First-principles data

Compound, Space group, Case, Functional, Remark, Maximum zone-center phonon frequency (no LO-TO splitting) [1/cm]
BiInCdMg, "Pmmm, no. 47", -2.4% uniaxial strain along [001], HSE06, without LO-TO splitting, 166
ordered In0.25Ga0.75P0.5Sb0.5, "P3m1, no. 156", -, PET-OMat-S (machine-learned potential), without LO-TO splitting, 330
Zn2HgSeTe2, "Imm2, no. 44", -, r²SCAN, without LO-TO splitting, 194
MoTiCN, "R-3m, no. 166", -, PBEsol, without LO-TO splitting, 683